Calculated properties

formula & space group & theory & K$_0$ [GPa] \\
\hline
SnPb3S8 & P422 & PBEsol & 60 \\
WV2B6 & P6/mmm & PBEsol & 316 \\
WV$_2$ & No. 227 & PET-OMAD-S (machine-learned potential) & 230 \\
GeSi$_9$ & No. 82 & PBEsol & 91 \\
HfNb$_2$VN$_4$ & No. 156 & PET-OMat-S (machine-learned potential) & 293 \\
HfReSn2S8 & C2/m & PBEsol & 35 \\
tetragonal KRb2TeF & P4/mmm & PBEsol & 21 \\
Sc$_2$HfIr$_2$ & No. 164 & HSE12s & 146 \\